Calculations on a (010) surface slab of Y$_2$CaTe$_3$ (about 9 Å thick, with strontium in place of the outermost calcium) with PBEsol yield a mean distance to the closest neighbouring atom of 2.991 Å, a thickness d from the bottommost to the topmost atom of 6.636 Å and a first-neighbor distance from a substitutional site to the film's host atoms of 3.123 Å.